At the HSE06 on r2SCAN+rVV10 geometries level, a freestanding (001)-oriented film of θ-phase Al2O3 (C2/m, 2 cation layers thick) (indices defined for lattice constants 11.8, 2.9, 5.6 Å, nothing adsorbed) (remark: not checked against measurements) shows an energy of the crystal that it was cut from relative to the bulk α (corundum, R-3c) phase of 44.9 meV per cation.